Computed values

wurtzite GaN (P63mc), F on N's site next to a vacancy of Ga, charge 0, spin 1/2, about C1 symmetry, nucleus: Ga with 4 N at 1.94 to 1.95 Å, 4.74 Å from the atom with the most spin by HSE06 -> ⁶⁹Ga nuclear quadrupole coupling eQV_zz/h 1.41 MHz, quadrupole asymmetry parameter 0.41, Voronoi spin population of the atom 0.003 electrons, Np↑ − Np↓ in the atom's PAW sphere 0.002 electrons, d-projected spin magnetization within the atom's PAW sphere 0.001 electrons
beta-Ga2O3 (C2/m), C on O's site, charge +3, spin 1/2, on the O site with 3 Ga at a mean 1.91 Å, about C1 symmetry, nucleus: Ga with 3 O at 1.81 to 1.86 Å and 1 C at 2.01 Å, 2.01 Å from the atom with the most spin by r2SCAN on HSE06 geometries (remark: this charge is never the stable one) -> ⁶⁹Ga nuclear quadrupole coupling eQV_zz/h -34.4 MHz, Voronoi spin population of the atom 0.013 electrons
GaInO4Zn (P2/m, #10), O_i, Ga and Zn ordered in rows, charge +1, spin 1/2, about Cs symmetry, nucleus: Ga with 5 O at 1.87 to 2.04 Å, 2.04 Å from the atom with the most spin by HSE06 (remark: the state is in doubt) -> ⁶⁹Ga nuclear quadrupole coupling eQV_zz/h 7.14 MHz, quadrupole asymmetry parameter 0.23, Voronoi spin population of the atom -0.001 electrons, PAW-sphere s spin population of the atom -0.001 electrons, Np↑ − Np↓ in the atom's PAW sphere -0.002 electrons